First-principles data

Al2O3 on Al0.25Ga0.75N(0001), Al atom (bonded to 5 O at 1.77 to 2.25 Å; 3.3 Å from the defect's centre; 1.9 Å into the amorphous Al2O3 from the interface at the Ga face (0001) of Al0.25Ga0.75N) at interstitial H (charge +1; 0.7 Å into the amorphous Al2O3 from the interface at the Ga face (0001) of Al0.25Ga0.75N) in a stack / r2SCAN ΔSCF on HSE06 geometries (remark: atoms' shifts narrowly missed their lab check; one small model of the interface; the glass has partly ordered; a bond of the stack has broken; the frozen core made Al's shifts 12% off in test molecules; includes this model's interface dipole) / Al 2p core-level shift relative to the mean binding energy inside defect-free Al0.25Ga0.75N 1.35 eV
amorphous InGaZnO4, O atom (bonded to 1 In, 1 Ga and 1 Zn; 2.83 Å from the defect) at an O vacancy with one H 2.3 Å away (charge -1; as H on metal; the missing O was bonded to 3 In and 1 Ga; the metals nearest to the vacant site are In at 1.9 Å, In at 1.9 Å, Ga at 2.1 Å, In at 2.6 Å and Ga at 3.6 Å) / HSE06 on r2SCAN geometries (remark: such values missed their lab check; a learned potential made the glass; it may ionize in a larger cell; metals trap two of the electrons, and in HSE06 such forms are almost never as stable as charge +1; the sign means little, as η is near 1) / C_Q (e²qQ/h) of ¹⁷O -5.85 MHz
bare monoclinic HfO2(-111), surface O atom (bonded to 2 Hf, and to Ta of the adsorbate; 0.1 Å above the adsorbate-free surface's top heavy atom) beside intact adsorbed TaCl5, coverage 0.76 per nm² / r2SCAN ΔSCF on r2SCAN+rVV10 geometries (remark: its lab check passed, but had no case like this) / O 1s binding energy (referenced to the vacuum level of the adsorbate-free surface, calibrated to one measured line) 536.00 eV / E_B(O 1s) − E_B(substrate O 1s) 0.52 eV / initial-state contribution to the substrate-referenced oxygen 1s binding-energy shift 0.55 eV / final-state (screening) contribution to the O 1s binding energy shift from the substrate line -0.03 eV
chlorinated α-Al2O3 (0001), terminal Cl at 5.1 nm⁻², bridging OH at 5.1 nm⁻², C atom (in C9H21O3Ti; bonded to 3 H and C; one of 6 alike) of the adsorbed product of the step O-H* + Ti(OiPr)4 → O-Ti(OiPr)3* + iPrOH, adsorbed at an areal density of 0.73/nm² / r2SCAN ΔSCF on r2SCAN+rVV10 geometries (remark: not checked against measurements; the product may have lower forms) / core-level C 1s binding-energy shift (relative to C bonded to 3 H and C in gaseous Ti(OiPr)4) 1.07 eV / initial-state part of the C 1s shift (relative to C bonded to 3 H and C in gaseous Ti(OiPr)4) 1.91 eV / final-state (screening) part of the C 1s shift (relative to C bonded to 3 H and C in gaseous Ti(OiPr)4) -0.84 eV
amorphous In-Zn oxide (In:Zn = 1:5), Zn atom (bonded to 4 O at 1.94 to 2.07 Å), defect-free, quenched sample 5 / DFT-r2SCAN (remark: such values missed their lab check; a learned potential made the glass) / QCC C_Q for Zn-67 14.7 MHz / asymmetry parameter of the nuclear quadrupole interaction 0.69
amorphous oxide of Ga and Zn in the atomic ratio 1:1, O atom (bonded to 4 Zn; 2.62 Å from the defect) at an O vacancy holding one H (charge -1; as H on metal; the missing O was bonded to 1 Ga and 3 Zn; nearest metals Zn at 1.7 Å, Ga at 1.7 Å, Zn at 1.8 Å, Zn at 2.1 Å and Zn at 3.7 Å) / DFT-r2SCAN (remark: such values missed their lab check; a learned potential made the glass; it may ionize in a larger cell; metals trap two of the electrons; the sign means little, as η is near 1) / C_Q (e²qQ/h) of ¹⁷O 2.16 MHz / asymmetry parameter of the nuclear quadrupole interaction 0.94
aqueous cleavage of the Si-N bond of SiCl(OH)2-NHSiH3 (a cluster model of nitride with leftover Cl) by H2PO4⁻, 3 additional explicit water molecules, 1 M etchant, associative mechanism / ωB97M-V/C-PCM//B3LYP-D4 (remark: this method missed its lab check; the change with temperature is unreliable; ωB97M-V's Si-N barriers are far below those from measured etch rates) / log10 of the per-bond transition state theory rate in s⁻¹ at 80 °C in 1 M etchant 7.5 / log10 of the per-bond transition state theory rate in s⁻¹ at 160 °C in 1 M etchant 6.5
neutral aqueous hydrolysis of Si(GeH3)(OH)2–GeH3 (a cluster mimicking SiGe) at the Si–Ge bond, no further explicit waters, etchant at 1 mol/L, direct path with no adduct / DLPNO-CCSD(T)/CBS//B3LYP-D4 plus ωB97M-V/SMD solvation (remark: this method missed its lab check) / G(reactant complex) − G(separated reactants) at 25 °C 6.7 kJ/mol / Gibbs energy of activation Δ‡G at 25 °C referenced to the separated reactants (Si–O bond making, Si–Ge bond breaking, hydrogen transfer) 134.0 kJ/mol / Gibbs free energy of the product complex relative to the separated reactants at 25 °C -82.9 kJ/mol